DFT results

Calculations on the N_O defect in a-In-Ga-Zn-O with a cation ratio of In:Ga:Zn = 5:1:6 (at the oxygen site with four zinc nearest neighbours at 1.91, 1.93, 1.94 and 1.98 Å prior to defect formation) with DD-PBE0 (remark: a learned potential made the glass; not checked against measurements, and a related check on crystals missed; a single hole may be bound too weakly; one site in one model) yield an E_CBM - E(+/0) of 1.48 eV, an E_CBM - E(0/−) of 1.15 eV, an E(+/0) - E_VBM of 1.43 eV and an E(0/−) - E_VBM of 1.76 eV.

Calculations on a freestanding (101)-oriented ZrO₂ thin film 12 cation layers thick, cut from the ferroelectric orthorhombic Pca2_1 phase (P along c, adsorption of 1 OH⁻ on the P+ surface and 1 H⁺ on the P− surface per 37 Å²) with one-shot HSE06 on r2SCAN+rVV10 orbitals and geometries (remark: not checked against measurements; rough, as the bare film leaves this phase) yield a formation energy per pair of surface charges from the clean film and H₂O (negative when energetically favoured) of -2.640 eV.

Calculations on a surface N atom (bonded to 2 H and Si, and to Hf of the adsorbate; level with the adsorbate-free surface's top heavy atom) beside intact adsorbed HfF4 on β-Si₃N₄(0001) surface with 6.0 NH₂ and 6.0 NH groups per nm² (at a coverage of 0.67/nm²) with r2SCAN+rVV10 yield a length of the N–H bond of 1.02 angstrom, a length of the N–Si bond of 1.80 angstrom and a N–Hf(ads) bond length of 2.24 angstrom.

Calculations on trimethylaluminium adsorbed on a full inhibitor layer of bis(dimethylamino)dimethylsilane (bound by SiMe2(NMe2)2 + H* → SiC4H12N* + C2H7N; 2.1 per nm²) on amorphous SiO₂ with 4.1 OH/nm² (10 Pa gas pressure, 1.45 nm² cell) with transition-state theory on r2SCAN+rVV10 (remark: not checked against measurements; one patch of a glass that a learned potential made; the slab has a lower form; with estimated vibrations) yield a lg θeq for molecular adsorption at 250 °C, with no reactions considered of -2.3.

With ωB97X-D3(BJ), we obtain for gaseous Ru(EtCp)(HCOO) a μ of 1.79 D.

Calculations on a complex of interstitial hydrogen and the nitrogen vacancy (Hᵢ–V_N) in h-BN (P6₃/mmc) (at the measured lattice, charge +1, spin 1/2, about Cs symmetry, nucleus: B with 1 H at 1.22 Å and 2 N at 1.42 Å, 2.77 Å from the atom with the most spin) with HSE (remark: this charge is never the stable one) yield a ¹¹B quadrupolar coupling constant CQ of 4.10 MHz, an electric field gradient asymmetry parameter of 0.26, a spin density integrated over the atom's Voronoi cell of 0.058 electrons, a s-orbital spin population in the atom's PAW sphere of 0.018 electrons and a l = 1 component of the spin population in the atom's PAW sphere of 0.053 electrons.

Calculations on the gas-phase dissociative ionization e⁻ + GaCl(OH)2 → GaCl(OH) + OH⁺ + 2 e⁻ with PBE0-D3(BJ)//ωB97X-D3(BJ) (remark: not checked against measurements) yield a reaction threshold energy from thermochemistry at 0 K of 17.08 eV.

Calculations on the reaction In-O + H2O → In-OH + H-O of one molecule with one In-O bond in InGaZnO₄ (amorphous) (at one 2.13 Å bond picked for a low transition state, with the attacked In bonded to 5 O, and the leaving O to 1 Ga and 2 In at angles of 94° and 120° to the bond, with the molecule beside it, before it reacts) with r2SCAN+rVV10 (remark: a learned potential made the glass; other bonds change too) yield a distance of the departing oxygen atom from the attacked indium atom of 2.18 angstrom, an In–O distance (attacked atom to the molecule's O) of 3.46 angstrom, a distance between the attacking molecule's oxygen and the transferring hydrogen of 1.00 angstrom and an internuclear distance r from the migrating H to the leaving-group O of 3.14 angstrom.

Calculations on an intermediate of the gas-phase ligand exchange Rh(C2H4)2Cp + Al(CH3)3 → Rh(C2H4)2(CH3) + Al(CH3)2Cp (singlet, with both the old and the new bonds) with ωB97X-D3(BJ) yield an entropy difference ΔS vs. free reactants (298 K, 1 bar) of -207.3 J/(mol K), a Rh–Al bond length (additional bond between the reactants) of 2.64 angstrom, a Rh–Al Mayer BO (additional inter-reactant bond) of 0.24 and a sum of Hirshfeld charges on the atoms of the first reactant of 0.18 e.

With ωB97M-V/SMD//B3LYP-D4 with 12 explicit outer waters, we obtain for H⁺ release from aqueous [YF₂(H₂O)₆]⁺ to form dissolved [YF₂(OH)(H₂O)₅] (remark: this method missed its lab check; the method's mean absolute error on like measurements is 1.6 log units) a dissociation constant (pKa, 25 °C) of 10.0 and a standard Gibbs energy of reaction (ΔrG°) at 25 °C of 56.9 kJ mol⁻¹.

With r²SCAN, we obtain for the (41-51) twin in WC-type TaN (remark: a lower structure may exist) a distance from the centre of the largest interstitial void to the nearest atomic nucleus of 2.16 angstrom.

Calculations on Sc on Mg's site in MgZnO2 (Pmc21) (an ordered alloy, with the pure elements as reservoirs) with rev-vdW-DF2 with HSE06 band edges (remark: not checked against measurements) yield a formation energy ΔEf with the Fermi level at the center of the bandgap of -2.64 eV and a q minimizing the formation energy E_f(q) at EF = Eg/2 above the VBM of 1 e.

With RPBE//rev-vdW-DF2, we obtain for the reaction RhCp(CO)2* → Rh(cyclo[CCHCHCHCH])(CO)2* + H* on Rh(111) precovered with 10.2 O per nm² (1.57 nm² of surface per periodic cell) an apparent activation energy relative to the gas-phase reactant of 2.15 eV and a change in apparent activation energy relative to the clean surface, both measured from the gas phase of 2.40 eV.

With transition-state theory on r2SCAN+rVV10, we obtain for tetrakis(dimethylamido)hafnium adsorbed on a full inhibitor layer of acetylacetone (enol) (bound by Hacac + OH* → C5H7O2* + H2O; 3.1 per nm²) on amorphous Ta₂O₅ with 4.7 OH/nm² (cell footprint 1.27 nm²) (remark: not checked against measurements; one patch of a glass that a learned potential made; the slab has a lower form; with estimated vibrations) an Arrhenius activation energy of molecular desorption at 250 °C of 0.74 eV, a log10 of the desorption prefactor of the molecularly adsorbed species in s⁻¹ at 250 °C of 19.1, a log10[k_des,mol (s⁻¹)] at 150 °C of 10.3 and a log10[k_des,mol (s⁻¹)] at 250 °C of 12.0.

With a collision-limit estimate on ωB97M(2)//PBE0-D3(BJ), we obtain for the gas-phase reaction SiMe3(nBu) → SiMe3 + nBu (remark: not checked against measurements) an upper limit of log10 k∞ (k∞ in s⁻¹) at 200 °C of -21.7, an upper limit of log10 k∞ (k∞ in s⁻¹) at 300 °C of -14.3 and an upper limit of log10 k∞ (k∞ in s⁻¹) at 400 °C of -9.2.

With scalar-relativistic r2SCAN, we obtain for an isolated pair of neutral P and Tl atoms (lowest electronic state found, the interaction energy over the bare nuclei's repulsion) (remark: not checked against measurements; lacks spin-orbit coupling, which matters here) a ratio of the interatomic potential to the unscreened nuclear Coulomb repulsion at 1 Å of 0.00800, a ratio of the interatomic potential to the unscreened nuclear Coulomb repulsion at 1.1 Å of 0.00561, a ratio of the interatomic potential to the unscreened nuclear Coulomb repulsion at 1.2 Å of 0.00396, a ratio of the interatomic potential to the unscreened nuclear Coulomb repulsion at 1.3 Å of 0.00279, a ratio of the interatomic potential to the unscreened nuclear Coulomb repulsion at 1.4 Å of 0.00194 and a ratio of the interatomic potential to the unscreened nuclear Coulomb repulsion at 1.5 Å of 0.00132.

Calculations on interstitial C at the asymmetric 52.2° grain boundary (3 -4 0)/(2 -11 10) (Σ75) in fcc Cu (site ranked 50 of 70 from the most stable by a learned potential, 1.04 solute atoms per nm²) with r²SCAN yield a d_min(C-Cu) of 1.90 angstrom, a carbon solute charge by Bader partitioning of -0.98 e and a V_Vor of solute C of 7.5 Å^3.

With r2SCAN+rVV10, we obtain for the etch step H2O2(g) → H2O (near the surface, with no covalent bond to it) + O (on a further Si and its neighbour Si), with the surface's Si-Si parted (the first reaction of H2O2 near the Si-Si dimer bond of (*Si)2(*SiH)SiH; biaxially strained by +2%) on Si(100)-(2×1), with one H on each dimer atom (1.23 nm² cell) (remark: not checked against measurements) an energy of adsorption before reaction (negative = favourable) of -0.31 eV and a reaction energy from separated reactants to product of -5.04 eV.

Calculations on H interstitial in 1:3:2 (In:Ga:Zn) amorphous In-Ga-Zn oxide with DD-PBE0 (remark: a learned potential made the glass; not checked against measurements; some of its traps are shallow in r2SCAN, and may ionise in a larger cell) yield a standard deviation across sites of the energy of a hydroxyl next to two trapped electrons relative to the hydride in charge state -1 of 0.38 eV.

With GGA-PBEsol, we obtain for wurtzite AlN with Nd on 16.7% of the cation sites (stress-free, one quasi-random Al40Nd8N48 cell) (remark: the same calculation in r2SCAN+rVV10 missed its lab check) a kt² of 6.3 %.

Calculations on S at a Σ = 11 (332)[1-10] symmetric tilt GB in body-centred cubic Mo (1 solute atom per 0.93 nm²) with RPBE (remark: only its sign in r2SCAN was checked against measurements) yield an effect of solute on work of separation, per solute atom, Rice-Wang (positive = cohesion-enhancing, negative = embrittling), ground-state solute site on either fracture surface of -2.24 eV.

With HSE06 on r2SCAN geometries, we obtain for an In atom (bonded to 5 O; 2.67 Å from the defect) at an O vacancy holding two H (charge +2; as one H on metal and a hydroxyl; the missing O was bonded to 1 In and 2 Zn; nearest metals Zn at 1.9 Å, In at 2.2 Å, Zn at 2.4 Å, In at 3.1 Å and Zn at 3.6 Å) in amorphous In-Ga-Zn oxide (In:Ga:Zn = 2:1:3) (remark: such values missed their lab check, which had only other elements; a learned potential made the glass) a quadrupole coupling constant C_Q of ¹¹⁵In of 205 MHz.

Calculations on an adsorbed H atom on NiSi(010) with mixed Ni–Si termination (axes b < a < c, 1.7 H atoms/nm², most stable site) with rev-vdW-DF2 yield a height of H relative to the top atomic plane of the clean surface of 1.44 angstrom, a distance between H and the closest Si atom of 1.51 angstrom and an AIM atomic charge q_H of -0.59 e.

With rev-vdW-DF2//r2SCAN+rVV10, we obtain for the reaction Cl* → Cl(g) (desorption of a radical) at a surface Ga atom on H-terminated GaN(0001) apart from the reaction site (H-covered to 0.75 monolayer, next to an H-covered Ga, 1.05 nm² periodic surface cell) (remark: not checked against measurements) an E_des of 4.53 eV.

With RPBE//r2SCAN+rVV10, we obtain for the etch step *Al + *OH + HBr(g) → *Al-Br + H2O(g) (HBr turning OH into H2O) on AlN(0001) with 75% of the top-layer Al atoms terminated by OH and 25% by H₂O (computational cell spanning 1.00 nm² in the surface plane) (remark: not checked against measurements; a higher saddle may lie on the way; other bonds change too; the polar slab has an unscreened field; the saddle covers only a later part of the step; the saddle may be that of another motion; the surface is metastable, as it has a lower form) an activation barrier with respect to the path's initial configuration of 0.44 eV, an E(TS) − E(separated reactants) of 0.17 eV and an overall activation energy (maximum energy rise from any state to any later state, desorption included) of 0.76 eV.

Calculations on the aqueous-phase ligand substitution [Cd(H₂O)₇]²⁺ + C₂H₃O₂⁻ → [Cd(C₂H₃O₂)(H₂O)₅]⁺ + 2 H₂O (ligand, in any protonation state: acetate) with r2SCAN-D4/SMD//B3LYP-D4 with 12 explicit outer waters (remark: the same calculation in ωB97M-V/SMD missed its lab check; the method's mean absolute error on like measurements is 1.9 log units) yield a binding constant expressed as log10 K at 25 °C of 3.2.

With PBEsol on r2SCAN geometries, we obtain for interstitial zinc (Znᵢ) in ZrN (Fm-3m) (remark: not checked against measurements; it pushes an atom of N off its site) an impurity formation energy of Zn with μ_Zn = E_bulk(Zn) of 8.12 eV.

Calculations on rock-salt YTe (Fm-3m) (r2SCAN structure) with r2SCAN + SOC (remark: without dispersion, so weakly bound layers or chains may lie too far apart; the lattice has imaginary phonons at 295 K in one or more functionals) yield a ⟨vF⟩ of 8.34 ×10⁵ m/s.

Calculations on an O atom (bonded to 2 Hf at 2.05 to 2.07 Å and 1 Ti at 2.13 Å; 2.4 Å from the defect's centre; 2.1 Å into the amorphous HfO2 from the electrode's outer plane) at interstitial O (1.5 Å into the amorphous HfO2 from the electrode's outer plane) in a stack of amorphous HfO₂ sandwiched between TiN(001) electrodes with 5.2 additional O atoms/nm² with PBEsol ΔSCF on r2SCAN geometries (remark: atoms' shifts narrowly missed their lab check; one small model of the interface; the stack has a lower, rebuilt form; includes a wider rearrangement of the stack; atoms move off their sites) yield an O 1s chemical shift relative to the same atom in the absence of the defect of -0.49 eV, an initial-state term of ΔEB(O 1s) relative to the same atom in the defect-free model of -0.69 eV and a final-state term of ΔEB(O 1s) relative to the same atom in the defect-free model of 0.20 eV.

Calculations on dissociative electron attachment to gas-phase Si₂H₅Cl yielding Si₂H₅⁻ + Cl (parent molecule: chlorodisilane) with B2GP-PLYP-D3(BJ)//ωB97X-D3(BJ) (remark: not checked against measurements) yield a reaction threshold energy from thermochemistry at 0 K of 2.78 eV.

With PBEsol on HSE06 geometries, we obtain for La on Al's site in alpha-Al2O3 (R-3c) (charge +2, spin 1, about C1 symmetry, nucleus: Al with 6 O at 1.78 to 2.07 Å, 2.0 Å from the atom with the most spin, mean of 2 alike) a ²⁷Al CQ of 5.71 MHz and a spin density integrated over the atom's Voronoi cell of -0.005 electrons.

Calculations on a top In atom (originally bonded to 3 O and 3 F) carrying 1 CH3 (the surface has 1 F fewer) on fluorinated (111)-oriented slab of bixbyite In₂O₃ with 3.4 × 10¹⁴ fluorine atoms per cm² (simulation cell with a 1.78 nm² cross-section parallel to the surface) with r2SCAN+rVV10 (remark: a state may be metastable) yield a Bader charge of the In atom of 1.79 e, a total ligand charge by Bader partitioning of -0.40 e, an outward relaxation of the In atom of 0.19 angstrom, a minimum bond length of the In atom to the surface of 2.12 angstrom and a number of remaining In–surface bonds of 5.